crystal; space group; case; functional; remark; result
RhZr3N; -; (110)-oriented film, ~9 Å thick, indexed on the ordered crystal's axes, outermost Zr replaced by Hf; PBEsol; -; work function 3.46 eV
AlPd2Y2; P4/mbm, #127; -; r2SCAN; -; energy of formation -0.86 eV per atom
La3GaO; P4/mmm; (110) surface, 8.0 Å film; r2SCAN; -; work function 2.73 eV
Sn4PtS3Se7; Cm; sheet, 2 layers; HSE06; doubtful; mean electron mass 0.59 electron masses
ZnCd4S4Se; R3m, #160; (11-20) surface, slab thickness = 4.1 Å; HSE06; -; electron affinity 3.46 eV
BaMgZn2Ga2; P-3m1; -; SevenNet-0 (machine-learned potential); -; volume 23.1 Å³ per atom
VMnRbBr6; P312, #149; -; PBEsol; -; lowest optical phonon at the zone centre (negative if imaginary) 42.12 cm⁻¹
MnPd2Al4; C2/m; -; r2SCAN+SOC; -; "density of states within about 0.4 eV of the Fermi level 0.357 states/eV per atom; largest spin moment on one atom 3.606 μB; largest orbital moment on one atom, in size 0.020 μB"